Computed values

InGaZnO4 with an amorphous structure, reaction Zn-O + HCl → Zn-Cl + H-O of one molecule with one Zn-O bond, at one 1.97 Å bond picked for a low product, with the attacked Zn bonded to 4 O, and the leaving O to 2 Zn and 2 In at angles of 84°, 113° and 166° to the bond by PBE0-D3(BJ) on r²SCAN+rVV10 geometries (remark: the same calculation in r2SCAN+rVV10 missed its lab check on reaction energies; a learned potential made the glass; other bonds change too; the search is unsure in glasses with a metal; the molecule falls apart with no barrier; the attacked bond doesn't fully break) => reaction energy relative to the gas-phase molecule and the pristine glass (negative = exothermic) -1.13 eV
tantalum phosphide (TaP) (I41md), cleavage along the (001) plane, NbAs structure, interlayer spacing of 1.90 Å at the cleavage plane before separation, one face Ta-terminated and the other P-terminated by DFT-r2SCAN (remark: r2SCAN probably overstates the clean faces' magnetism) => maximum local magnetic moment at a rigid opening of 1.4 Å 0.35 Bohr magnetons, maximum local magnetic moment at a rigid opening of 1.9 Å 0.54 Bohr magnetons, maximum local magnetic moment at a rigid opening of 2.6 Å 0.63 Bohr magnetons, maximum local magnetic moment at a rigid opening of 3.6 Å 0.66 Bohr magnetons, largest magnetic moment on any atom after complete rigid separation 0.64 Bohr magnetons
titanium disilicide (TiSi2) (Fddd), freestanding 0.87 nm thick membrane with (111) surface orientation, made, a < b < c setting, 14 atomic layers, Si-terminated on both faces with the cut 0.28 Å above the next Si layer, ordered O adlayer of 4.4 atoms/nm² on the top face, 300 K, current along [1-10] by DFT-r2SCAN (remark: not checked against measurements; partly reconstructed from the ideal cut; for the clean film: partly reconstructed from the ideal cut) => ballistic conductance ratio G/G_clean (same crystallographic direction) 0.866
a Ga dangling bond (backed by three N) near the interface of Si3N4 on GaN(1-100), 0.6 Å into the GaN from interface 1 by DFT-HSE06 (remark: one site in one model; this method failed its lab check on Si and SiC) => ε_vert(0→+1) − E_VBM(GaN) 2.11 eV, E_relax after vertical transition (0 → +1) 0.95 eV, mass-weighted atomic displacement on charge capture or emission, ΔQ (+1/0) 3.0 amu^½ Å
β-Si3N4(0001) (NH2: 6.0 nm⁻², NH: 6.0 nm⁻²), band of the antisymmetric Si-N stretch of N bonded to Hf and two Si (one mode per cell) at the reacting site after the step N-H* + HfBr4 → N-HfBr3* + HBr, 1.5 nm² surface cell by DFT-PBEsol (remark: the product may have lower forms) => bond length averaged over the stretching bonds 1.707 Å
c-[CCCH2CH2CH(O)CCHCH]* → CHCHCCH(O)CH2CH2CC* on Ir(100) by harmonic transition-state theory on r²SCAN+rVV10//rev-vdW-DF2 (remark: the same calculation in rev-vdW-DF2 missed its lab check on barriers) => log10 of the forward rate constant in s⁻¹ at 200 °C 4.8, log10 of the forward rate constant in s⁻¹ at 300 °C 6.3, log10 of the forward rate constant in s⁻¹ at 400 °C 7.4, common logarithm of the rate constant of the back reaction in s⁻¹ at 300 °C -3.1
adsorbate-free Ag(111) surface, ordered monolayer of the carboxylic acid C12H25NO2 (R-COOH → RCOO* + ½ H2, R = 11-aminoundecyl), 3.97 molecules per square nanometre, with 2 in the computational cell by optB88-vdW on rev-vdW-DF2 geometries (remark: not checked against measurements) => energy change per molecule on reaction of the gas with the uncoated surface (negative if energy is released) -1.76 eV
gas-phase abstraction SiH(N(CH3)2)3 + Cl → Si(N(CH3)2)3 + HCl by ωB97X-D3(BJ) => interatomic distance R(Cl-H) of the newly created bond in the second product 1.28 Å, BO_Mayer(Cl–H) of the new bond in product 2 0.99, Hirshfeld (stockholder) charge on the second product's Cl atom -0.13 e
surface-fluorinated monoclinic HfO2(001) bearing 7.6 bridging fluorine atoms per square nanometer, F atom (bonded to Si, and to Hf of the surface; one of 2 alike) of intact adsorbed SiF4, coverage = 0.95/nm2 by HSE06 ΔSCF on r²SCAN+rVV10 geometries (remark: not checked against measurements; one of several forms of this termination; the surface is metastable, as it has a lower form; at best metastable, as a reacted form is lower) => F 1s binding energy minus that of F bonded to Si in gaseous SiF4 -3.12 eV
atomic Cu adsorbed on Al-terminated θ-CuAl2(001) precovered with 5.5 Cu per nm², supercell area of 1.46 nm² by rev-vdW-DF2 (remark: the surface itself rearranges; an adsorbed state may be short-lived; the layer has a lower arrangement that the search missed) => shortest adsorbate-to-substrate Cu–Al bond distance 2.42 Å, d_min(Cu_ads-Cu_surf) 2.44 Å
isolated Fe adatom at the A-type step (square microfacet) of Ni(111) by transition-state theory on r²SCAN+rVV10 with RPBE's prefactor (remark: this method missed its lab check on barriers) => single-path rate of terrace migration by hopping at 25 °C 1.1e+11 s⁻¹
amorphous In-Ga-Zn oxide (In:Ga:Zn = 3:2:1), Ga atom (bonded to 4 O; 3.16 Å from the defect) at an O vacancy holding two H (charge 0; as two H on metals; the missing O was bonded to 1 In and 2 Ga; nearest metals Ga at 2.1 Å, In at 2.1 Å, Ga at 2.4 Å, Ga at 3.2 Å and In at 3.7 Å) by DFT-r2SCAN (remark: such values missed their lab check; a learned potential made the glass) => ⁷¹Ga quadrupolar coupling constant C_Q 22.1 MHz, electric field gradient asymmetry parameter 0.36